DFT results

[r2SCAN+rVV10 with HSE06 band edges] I4/mmm ZrH2(112) on I4/mmm BaO2(001) (remark: this method failed a lab check: a barrier's change between two metals on one substrate): φBn = 2.95 eV, φBp = 0.91 eV
[DFT-r2SCAN] amorphous ZrO2 on monolayer MoS2 (remark: a learned potential made the glass; this method failed its lab check): gate dielectric density = 5.262 g/cm^3, insulator ε∞ = 4.525
[r2SCAN+rVV10] trigonal La2O3(0001)/cubic VN(100) (remark: an idealized interface; this method failed its lab check): ion-relaxed inverse interfacial capacitance Ci⁻¹ = 0.1 m²/F, static EOT adder with relaxed ions = 0.0 angstrom
[dielectric-dependent PBE0] Ho0.7Tb0.3O1.5 on top of GaN (remark: a learned potential made the glass; 4f levels left out): theoretical Eg,ins = 5.635 eV
[DFT-r2SCAN] crystalline Hf3TaC4 on amorphous HfO2 with 2 O/nm² between them (remark: a learned potential made the glass): work function Φ of the detached electrode = 5.431 eV, W_sep (unrelaxed) = 3.752 J/m²
[r2SCAN+rVV10 with HSE06 band edges] Au(100)/single-layer HfS2 contact (remark: this method failed a lab check: a barrier's change between two contacts, against spectra): φBn = 0.326 eV, φBp = 1.727 eV
[r2SCAN with hybrid band edges] Al2Ti2O7 on top of Ge (remark: a learned potential made the glass; this method failed its lab check): electron barrier height = 1.716 eV, hole barrier height = 3.236 eV
[r2SCAN+rVV10] hexagonal CdS(11-20)/trigonal GeO2(10-11): minimum atom–atom distance between film and substrate = 1.72 angstrom
[r2SCAN with HSE06 band edges] TiSi/Si(111) Schottky junction, with interfacial Sb (remark: this method failed its lab check): φBn = 0.20 eV, φBp = 0.91 eV
[r2SCAN+rVV10 with HSE06 band edges] monoclinic B4C(010)/orthorhombic SiSe2(100) junction: valence-band edge of B4C above that of SiSe2 = 0.51 eV, conduction-band edge of B4C above that of SiSe2 = 1.64 eV
[r2SCAN+rVV10 with HSE06 band edges] P4/mmm Ba2Nb5O9(001) on Fd-3m MgAl2O4(100) (remark: this method failed a lab check: a barrier's change between two metals on one substrate): φBn = 1.85 eV, φBp = 5.42 eV
[r2SCAN+rVV10] CaCu5-type YCo5(10-10)/tetragonal YSi2(101): interfacial work of separation = 3.51 J/m², minimum atom–atom distance between film and substrate = 2.21 angstrom, contact potential = 0.17 eV
[r2SCAN+rVV10] SnS on Cu2WS4: interface binding energy = 15.21 meV/Å^2, interlayer distance d = 3.212 angstrom, interface dipole energy = -0.111 eV
[r2SCAN with HSE06 band edges] LaGa2/O-terminated diamond(110) Schottky junction (remark: this method failed its lab check): φBn = 3.71 eV, φBp = 1.58 eV
[r2SCAN+rVV10 with HSE06 band edges] cubic LaAlO3(110)/cubic CdS(110) junction: valence-band edge of LaAlO3 above that of CdS = -1.31 eV, conduction-band edge of LaAlO3 above that of CdS = 1.45 eV
[HSE06+SOC] Si0.125Ge0.78125Sn0.09375/Ge heterojunction grown on Ge(001): conduction-band edge of Ge above that of Si0.125Ge0.78125Sn0.09375 = -0.012 eV, valence-band edge of Si0.125Ge0.78125Sn0.09375 above that of Ge = 0.081 eV, theoretical energy gap of Si0.125Ge0.78125Sn0.09375 = 0.646 eV, theoretical energy gap of Ge = 0.716 eV
[DFT-r2SCAN] interfacial Sc_Ni in NiSi2(110)/Si(110), 1.59·10¹⁴ at./cm² (remark: another sort of site lies lower; a lone dopant may differ; an idealized interface; this method failed its lab check): interstitial energy in the silicon interior with respect to the main interface site = 1.02 eV, energy change on moving the impurity from the main interface site to the Ni site in the first atomic layer of NiSi2 = 0.00 eV, energy change on moving the impurity from the main interface site to the Si site in the first atomic layer of NiSi2 = -1.78 eV, E(Si site, bulk NiSi2) − E(main interface site) = -1.20 eV, E(Ni site, bulk NiSi2) − E(main interface site) = 1.55 eV
[r2SCAN with HSE06 band edges] crystalline Al on amorphous ZrO2 (remark: a learned potential made the glass; doubtful): φBp = 4.16 eV
[r2SCAN+rVV10] tetragonal ZrSiSe(001)/cubic ZnGa2O4(100) (remark: this method failed a lab check: work of separation): interfacial work of separation = 0.98 J/m²
[DFT-r2SCAN] Rh2Si on AlGaN2(10-10): specific interface energy γi = 1.54 J/m²
[r2SCAN+rVV10] Cu(001)–α-silicon nitride-structured Si3N4(0001) interface (remark: this method failed its lab check): interfacial work of separation = 1.84 J/m², Wad (capped at 2γ_metal) = 1.84 J/m², wetting angle θ = 95 degrees
[DFT-r2SCAN] S in place of Si at the interface of NiSi(001) on Si(001), 0.56×10¹⁴ per cm² (remark: a nearly equal site gives another shift; an idealized interface; this method failed its lab check): ΔSBH for electrons (doped − undoped) = -0.12 eV
[r2SCAN+rVV10] W(110)/single-layer PdSe2 contact (remark: the sheet didn't stay whole): Wad (unrelaxed) = 4.956 J/m², monolayer–substrate separation = 2.04 angstrom, contact work function = 5.034 eV, vacuum-level shift ΔE_vac upon sheet adsorption = 0.302 eV
[r2SCAN with hybrid band edges] amorphous Nb0.6Hf0.4O2.3 on Si (remark: a learned potential made the glass; this method failed its lab check): electron barrier height = 0.234 eV, hole barrier height = 3.859 eV
[r2SCAN+rVV10] P63mc Ru7B3(11-20) on Cmcm InBr(110): minimum atom–atom distance between film and substrate = 2.49 angstrom, interface dipole potential = -0.16 eV
[DFT-r2SCAN] Co2B/GaN(0001) Schottky junction: specific interface energy γi = 2.47 J/m²
[r2SCAN+rVV10 with HSE06 band edges] cubic TiN(100) on top of trigonal CaCd2Sb2(10-11) (remark: this method failed a lab check: a barrier's change between two metals on one substrate): φBn = 0.17 eV, φBp = 0.41 eV
[r2SCAN with HSE06 band edges] Er3Si5 on GaAs(001) (remark: this method failed a lab check: a barrier's change between two contacts on one III–V crystal; this method failed a lab check: a barrier's change between two nitrides or other such compounds on Si or Ge; 4f levels left out): φBn = 0.29 eV, φBp = 0.94 eV
[r2SCAN+rVV10 with HSE06 band edges] tetragonal CuAlS2(110)/tetragonal InGaSb2(100) [zincblende (110)] junction: valence-band edge of CuAlS2 above that of InGaSb2 = -1.23 eV, conduction-band edge of CuAlS2 above that of InGaSb2 = 1.79 eV
[r2SCAN+rVV10 with HSE06 band edges] P4/nmm BaHCl(001) on P63mc CdS(11-20): valence-band edge of BaHCl above that of CdS = -0.12 eV, conduction-band edge of BaHCl above that of CdS = 2.12 eV
[r2SCAN+rVV10] α-V3S(101)/TiO2(101) [P42/mnm] (remark: this method failed a lab check: work of separation): interfacial work of separation = 2.61 J/m²
[DFT-r2SCAN] film of Zn3Ir on ZrO2 (remark: a learned potential made the glass): work function Φ of the detached electrode = 3.988 eV, W_sep (unrelaxed) = 1.195 J/m²